First-principles data

Ba$_{4}$Nb$_{2}$O$_{9}$ (P6$_{3}$/m) was studied in GW (G0W0@r2SCAN), where its computed least direct gap equals 5.66 eV, its quasiparticle weight at valence top equals 0.76, its quasiparticle weight at conduction bottom equals 0.81, its computed band gap with spin-orbit coupling equals 5.65 eV and its computed least direct gap with spin-orbit coupling equals 5.65 eV.